crystal, system, functional, remark, result
reaction Ni(iPr-amd)2* → Ni(iPr-amd)* + iPr-amd* on Al/Ni-terminated NiAl(110), "iPr-amd: N,N'-diisopropylacetamidinate", RPBE//rev-vdW-DF2, "the reactant is unbound in this method, so this means little", energy barrier for the surface reaction from the adsorbed initial state 0.27 eV
dissociation of adsorbed Cu(hfac)(cod) into adsorbed Cu(cyclo[CH₂CH₂CHCHCH₂CHCHCH])(hfac) and adsorbed H on Al-terminated θ-CuAl₂(001) carrying 3.8 preadsorbed CH₃ per nm², "1.83 nm² cell, cod: 1,5-cyclooctadiene, hfac: hexafluoroacetylacetonate", r2SCAN+rVV10//rev-vdW-DF2, the same calculation in rev-vdW-DF2 missed its lab check on clean surfaces' barriers; the surface itself rearranges; a bond is so stretched that an adsorbate may be little more than its pieces; an adsorbed state may be short-lived; it may split as it lands; the search may have missed a lower arrangement of the layer, energy barrier for the surface reaction from the adsorbed initial state 2.06 eV
bond-breaking step N₂O* → NO* + nitrogen adatom on ruthenium (0001) with a preadsorbed CH₂CHCH₂ density of 2.9 nm⁻², 1.02 nm² surface supercell, rev-vdW-DF2, this method missed its lab check on clean surfaces' barriers, energy barrier for the surface reaction from the adsorbed initial state 0.15 eV; reverse activation energy relative to the separately adsorbed products 2.19 eV; transition-state energy referenced to the vapor-phase reactant -1.41 eV
reaction Sc(MeCp)3* → Sc(cyclo[C(CH2)CHCHCHCH])(MeCp)2* + H* on Al/Sc-terminated Al3Sc(111) precovered with 15.3 Al per nm², 2.03 nm² surface supercell, rev-vdW-DF2, this method missed its lab check on clean surfaces' barriers; the surface itself rearranges, energy barrier for the surface reaction from the adsorbed initial state 1.07 eV; transition-state energy referenced to the vapor-phase reactant -0.37 eV
"loss of one H atom from adsorbed CH₂OH to the surface, forming HCHO* and H*, on Al-terminated Ni₂Al₃(101̄1)", -, RPBE//rev-vdW-DF2, -, energy barrier for the surface reaction from the adsorbed initial state 0.63 eV
the reaction SiF(CH3)3* → SiF(CH3)2* + CH3* on W(110), -, rev-vdW-DF2, "this method missed its lab check; a lower path, on which other bonds change too, may exist; only an estimate, as no saddle converged", energy barrier for the surface reaction from the adsorbed initial state 1.27 eV; transition-state energy referenced to the vapor-phase reactant 0.73 eV
the reaction Al(C2H5)3I* → Al(C2H5)2I* + C2H5* on Al/Cu-terminated η2-CuAl(001) (axes b < c < a), -, optB88-vdW//rev-vdW-DF2, the same calculation in rev-vdW-DF2 missed its lab check, energy barrier for the surface reaction from the adsorbed initial state 0.37 eV
O loss from WOF₄* to give WF₄* and O* on the Si-terminated (112) facet of tetragonal-phase WSi₂ already carrying 5.6 I adatoms per nm², 1.24 nm² surface supercell, r2SCAN+rVV10//rev-vdW-DF2, "the same calculation in rev-vdW-DF2 missed its lab check on clean surfaces' barriers; the surface itself rearranges; the layer has a lower arrangement that the search missed; the layer rearranges into a higher form than its reference, and a lower one may exist; may include a further rebuilding of the surface; DFT didn't follow the whole path", energy barrier for the surface reaction from the adsorbed initial state 2.53 eV